First-principles data

When Zr2TiSnTe8 (P2/m) (+3% uniaxial strain along [100]) is calculated with PBE+D3(BJ), the lattice constant a is 6.590 Å, the lattice constant b is 7.882 Å, the lattice constant c is 6.762 Å, the density is 6.477 g/cm³, the mean distance to the nearest neighbour is 2.822 Å and the shortest distance from Te to its first shell of neighbours is 2.748 Å.

We ran rev-vdW-DF2 on FeNiSSe (Pmm2) (+1% biaxial strain in the (001) plane) and found that its lattice constant a is 3.711 Å, its lattice constant b is 3.725 Å, its lattice constant c is 5.038 Å, its density is 5.378 g/cm³, its mean distance to the nearest neighbour is 2.245 Å and its shortest distance from Fe to its first shell of neighbours is 2.210 Å.

When InGaAl4N6 (Cm) is calculated with DFT (PBEsol), the lattice constant a is 11.74 Å, the lattice constant b is 3.183 Å, the lattice constant c is 7.567 Å, the density is 4.575 g/cm³, the mean distance to the nearest neighbour is 1.910 Å and the β of the conventional cell is 104.9 °.

We ran DFT (PBE) on GeSi3O8 (Cmmm) and found that its lattice constant a is 6.046 Å, its lattice constant b is 6.098 Å, its lattice constant c is 5.500 Å, its density is 4.666 g/cm³ and its mean distance to the nearest neighbour is 1.791 Å.